Computed values

non-crystalline InGaZnO4 formed by cooling at 3 kelvin per picosecond, O atom (bonded to 2 In and 1 Ga; 3.97 Å from the defect) at interstitial H (charge +1; as a hydroxyl; nearest metals Zn at 2.4 Å, In at 2.7 Å, Zn at 2.9 Å, Ga at 3.0 Å and Zn at 3.0 Å)
functional: r2SCAN meta-GGA
remark: not checked against measurements; a learned potential made the glass; includes a lasting rearrangement of the glass; without the cell's charged background, about 0.2 eV higher per unit of positive charge; with the core hole its sign may differ
O 1s binding energy shift in the initial-state approximation, relative to the O mean in the pristine film: 0.10 eV
change in the atom's initial-state O 1s binding energy on introducing the defect: 0.05 eV